DFT results

[LAK on r²SCAN geometries] amorphous InGaZnO4, O atom (bonded to 1 In and 2 Ga; 3.88 Å from the defect) at interstitial H (charge +1; as a hydroxyl; nearest metals Ga at 2.5 Å, In at 2.7 Å, In at 2.8 Å, Ga at 3.1 Å and In at 3.1 Å) (remark: such values missed their lab check; a learned potential made the glass): oxygen-17 quadrupolar coupling C_Q = 4.36 MHz